Computed values

formula; symmetry; theory; result
intermetallic Pt4Pd6LiZn; I4/mmm, #139; MACE-MPA-0 (machine-learned potential); "modulus of rigidity (Hill average) 58.87 GPa; isotropic Young's modulus in the Voigt–Reuss–Hill (VRH) scheme 157.8 GPa; C11 221.2 GPa; C12 141.1 GPa; C13 142.1 GPa; C33 191.2 GPa"
intermetallic Sc2RuCd2; I4/mmm, #139; PET-OMat-S (machine-learned potential); "modulus of rigidity (Hill average) 37.72 GPa; isotropic Young's modulus in the Voigt–Reuss–Hill (VRH) scheme 96.02 GPa; C11 146.6 GPa; C12 24.88 GPa; C13 53.07 GPa; C33 86.62 GPa"
intermetallic InLaYAl; F-43m, #216; PET-MAD-S 1.6 (machine-learned potential); "modulus of rigidity (Hill average) 18.49 GPa; isotropic Young's modulus in the Voigt–Reuss–Hill (VRH) scheme 49.72 GPa; C11 61.14 GPa; C12 49.50 GPa; C44 38.01 GPa; Poisson's ratio (Hill) 0.345"
TaZnAl2; I-4m2; PET-OMat-S (machine-learned potential); "modulus of rigidity (Hill average) 81.13 GPa; isotropic Young's modulus in the Voigt–Reuss–Hill (VRH) scheme 198.8 GPa; C11 199.7 GPa; C12 126.2 GPa; C13 58.77 GPa; C33 206.4 GPa"